Within hybrid DFT (HSE06), DySnO [P4/nmm] (remark: not the ground state) is found to have a calculated band gap of 0.00 eV.